DFT results

Compound  Symmetry  Case  Theory  Near-Fermi-level density of states (DOS, window half-width ≈ 0.2 eV) [states/eV per atom]
tetragonal Rh4YP3  P4/mmm  keeping the CaRh4P3 lattice  LDA  0.440